1. Mn3Ge2Sb (space group P63/mmc): r²SCAN net magnetic moment μ 1.63 μB per atom
2. Cu2Cd Laves phase (space group P63/mmc): r²SCAN net magnetic moment μ 0.00 μB per atom
3. hexagonal RbV3Sb5 (space group P6/mmm): GGA-PBEsol net magnetic moment μ 0.00 μB per atom
4. orthorhombic BaCuFeS3 (space group C2221): r²SCAN net magnetic moment μ 0.00 μB per atom
5. rhombohedral Na2Mn(CO3)2 (space group R-3m): r2SCAN+U net magnetic moment μ 0.00 μB per atom
6. LiCrB2O5 (space group P-1): r2SCAN+U net magnetic moment μ 0.00 μB per atom
7. vacancy-ordered double perovskite rubidium hexachloropalladate(IV) (space group Fm-3m): r2SCAN+rVV10 net magnetic moment μ 0.00 μB per atom
8. perovskite CaTcO3: r2SCAN+rVV10 net magnetic moment μ 0.00 μB per atom
9. orthorhombic MnAl5(PO4)6 (space group F222): r²SCAN net magnetic moment μ 0.00 μB per atom
10. tetragonal BaFeO2 (space group P4/mmm): r²SCAN net magnetic moment μ 0.00 μB per atom
11. β-iron(III) molybdate: r2SCAN+U net magnetic moment μ 0.00 μB per atom
12. trigonal ScRh2Sn2 (space group P-3m1): r²SCAN net magnetic moment μ 0.00 μB per atom
13. orthorhombic BaCoF4 (space group Cmc21): GGA-PBE net magnetic moment μ 0.00 μB per atom
14. Nb3Sb2Te5 (space group I-43m): GGA-PBE net magnetic moment μ 0.00 μB per atom
15. trigonal Ga2Al2Te3Se (space group P3m1): r2SCAN+rVV10 net magnetic moment μ 0.00 μB per atom
16. orthorhombic Ba3Pd2O5 (space group Immm): r²SCAN net magnetic moment μ 0.00 μB per atom
17. monoclinic SnOsS (space group P21/c): r2SCAN+rVV10 net magnetic moment μ 0.00 μB per atom
18. tetragonal ScZrNiC3 (space group P4/nmm): r²SCAN net magnetic moment μ 0.00 μB per atom
19. PdTlPb6 (space group Cm): r²SCAN net magnetic moment μ 0.00 μB per atom
20. tetragonal Li4Tl2BiSb (space group P4/mmm): GGA-PBE net magnetic moment μ 0.00 μB per atom
21. Sc10GaO9 (space group R-3m): GGA-PBE net magnetic moment μ 0.00 μB per atom
22. WOs3Ir (space group P21/m): r²SCAN net magnetic moment μ 0.00 μB per atom
23. trigonal Ti2Ta3C3Br (space group P-3m1): r²SCAN net magnetic moment μ 0.00 μB per atom
24. cubic GaCr2Se4 (space group Fd-3m): GGA-PBE net magnetic moment μ 0.90 μB per atom
25. trigonal Na2EuPt2 (space group P-3m1): GGA-PBE net magnetic moment μ 1.36 μB per atom
26. tetragonal Be4ReN5 (space group I-4): r²SCAN net magnetic moment μ 0.00 μB per atom
27. monoclinic Na3Ge2Br7 (space group C2/m): r2SCAN+rVV10 net magnetic moment μ 0.00 μB per atom
28. rhombohedral CrMn5AlGe (space group R3m): r²SCAN net magnetic moment μ 0.93 μB per atom
29. monoclinic K2WBr6 (space group P21/c): r2SCAN+U (remark: the magnetic order is undecided) net magnetic moment μ 0.22 μB per atom
30. ErScNi4 (space group F-43m): GGA-PBE (remark: 4f moments left out) net magnetic moment μ 0.00 μB per atom
31. zinc blende cobaltous oxide: HSE net magnetic moment μ 0.00 μB per atom
32. hexagonal cadmium difluoride (space group P63/mmc): HSE net magnetic moment μ 0.00 μB per atom